Simulation summary

Formula  Symmetry  Case  Functional  Monte Carlo electron mobility parallel to the field in the slowest direction [cm2/V·s]
CuPt-ordered InGaP₂  No. 160  bands: hse06, direction: slowest, kelvin: 300, field: 20, length: 50  ensemble Monte Carlo (on r2SCAN's valleys corrected by HSE06)  2500